Calculated properties

r2SCAN+rVV10 predicts that TiSnTaSe6 [P3m1] has a formation energy per atom of -0.85 eV atom⁻¹. AM05 gives Y2C electride [R-3m] (remark: doubtful: it includes the strain energy of another functional's geometry) a formation energy per atom of -0.29 eV atom⁻¹. LDA predicts that ordered Sn0.5Ge0.4Si0.1 [R3m] has a formation energy per atom of 0.12 eV atom⁻¹. optB86b-vdW predicts that Y2AuZn [P4/mmm] has a formation energy per atom of -0.65 eV atom⁻¹. rVV10 gives La2TeSeS [P2/m] a formation energy per atom of -1.80 eV atom⁻¹. r2SCAN+D3(BJ)-ATM predicts that TaTiSb [P4/nmm] has a formation energy per atom of -0.15 eV atom⁻¹. PET-OMat-S (machine-learned potential) predicts that Ga7P2As2Sb3 [R3m] has a formation energy per atom of -0.22 eV atom⁻¹. r2SCAN+rVV10 predicts that TaRu3B [Pm-3m] has a formation energy per atom of -0.32 eV atom⁻¹. PBEsol gives LaHgHfBi3 [P21/m] a formation energy per atom of -0.43 eV atom⁻¹. PBEsol gives TeSe3O8 [Pm] (remark: doubtful: it includes the strain energy of another functional's geometry) a formation energy per atom of -0.74 eV atom⁻¹. mBEEF predicts that ordered FeCo2Al0.5Ga0.5C [I4/mmm] (remark: doubtful: it includes the strain energy of another functional's geometry) has a formation energy per atom of -0.08 eV atom⁻¹. r2SCAN predicts that LiLuS2 [I4_1/amd] has a formation energy per atom of -2.11 eV atom⁻¹. PBEsol predicts that Pb3SnS3Se [R3m] has a formation energy per atom of -0.53 eV atom⁻¹. r2SCAN+D3(BJ)-ATM gives Fr2ScInI6 [Fm-3m] a formation energy per atom of -1.61 eV atom⁻¹. PET-OMat-S (machine-learned potential) predicts that Mo6As5P [P-62m] has a formation energy per atom of -0.29 eV atom⁻¹. LAK predicts that ordered InP0.5Sb0.5 [R3m] (remark: doubtful: it includes the strain energy of another functional's geometry) has a formation energy per atom of -0.32 eV atom⁻¹. RPA@r2SCAN gives PbSnS2 [Amm2] a formation energy per atom of -0.63 eV atom⁻¹. LDA predicts that CsCuCl2 [P4/nmm] has a formation energy per atom of -1.37 eV atom⁻¹. MS1 gives ordered CdSe0.4Te0.6 [R3m] a formation energy per atom of -0.50 eV atom⁻¹. SG4 gives Mg2LiInSe4 [Cm] a formation energy per atom of -0.96 eV atom⁻¹. OFR2 gives AlB2-type BaGa2 a formation energy per atom of -0.55 eV atom⁻¹. PBEsol predicts that Ba2TiTaO6 [P4/mmm] has a formation energy per atom of -3.18 eV atom⁻¹. vdW-DF gives ordered Sr0.5Ca1.5Mg3Ga [R3m] a formation energy per atom of -0.25 eV atom⁻¹. r2SCAN predicts that Ti2MoAl5 [Pmm2] has a formation energy per atom of -0.37 eV atom⁻¹. r2SCAN predicts that Ti2MoPd3Ge3 [Amm2] has a formation energy per atom of -0.51 eV atom⁻¹. r2SCAN+SOC predicts that ZrTiAg [P4/mmm] has a formation energy per atom of -0.06 eV atom⁻¹. PBEsol predicts that KCaBr3 [Cmcm] has a formation energy per atom of -2.08 eV atom⁻¹. mBEEF gives NbTiMn4 [F-43m] (remark: doubtful) a formation energy per atom of 0.04 eV atom⁻¹. PBEsol predicts that Ca2AgGa [P4/mmm] has a formation energy per atom of -0.37 eV atom⁻¹. PBEsol gives MgLi2SnTe4 [I-4] a formation energy per atom of -0.62 eV atom⁻¹. OFR2 gives Ga3Al4As7 [R3m] (remark: doubtful: it includes the strain energy of another functional's geometry) a formation energy per atom of -0.48 eV atom⁻¹. LDA gives YAuZnAl2 [I4mm] a formation energy per atom of -0.63 eV atom⁻¹.